Calculated properties

r2SCAN run on Cu₂La₃(0 0 1) surface [I4/mmm] finished: E_vac − E_F = 3.0 eV